Computed values

formula; case; functional; remark; result
c-boron nitride; interstitial Al atom (Al_i), 1×10²⁰ cm⁻³ of defects in the +1 charge state, neglecting phonon-carrier scattering; HSE06 (partly with r²SCAN force constants) + T-matrix and Boltzmann transport; "the same calculation in r2SCAN missed its lab check on dopants that give free carriers; the defect's scattering is probably a little low; from a small supercell, whose images affect the defect strongly"; "relative decrease in lattice thermal conductivity κL at room temperature 74 %; extra thermal resistivity at room temperature 3.1 m K/kW"
tetragonal (P42/nmc) HfO2 with Sr on 6.25% of the cation sites and W on 6.25% of the cation sites; stress-free, one quasi-random Hf28Sr2W2O64 cell; HSE06 on r²SCAN+rVV10 geometries; "not checked against measurements; the tetragonal cell is distorted, and is tetragonal only on average"; calculated band gap (counting any defect levels) 4.18 eV